KRhF₆ (11-20) in No. 166, 7.5 Å slab / DFT (r2SCAN) / electron affinity 7.96 eV
In3P2As in Pmn21, (100) surface, 4.2 Å film / DFT (LDA) / electron affinity 3.70 eV
BaAuSbSe3 in P21/m, (010) surface, 6.1 Å film / hybrid DFT (HSE06) / electron affinity 3.50 eV
orthorhombic Sb2Se3 in Pnma, sheet, 1 layer / rev-vdW-DF2 / electron affinity 4.60 eV [observed: Sb2Se3 (Pnma): electron affinity 4.15 eV]
Bi₂Se₂Te in No. 160, free-standing 2D crystal, 2-layer / rVV10 (remark: doubtful) / electron affinity 4.76 eV
ScAuSnS2Se in Cmcm, (010) surface, 7.0 Å film / hybrid DFT (HSE06) / electron affinity 3.37 eV
orthorhombic perovskite NaCoF₃ (001), 10.7 Å slab / hybrid DFT (HSE06) (remark: not the ground state) / electron affinity 2.07 eV
LiGaSi2O6 in C2/c, (001) surface, 7.4 Å film / r2SCAN+D4 / electron affinity 3.66 eV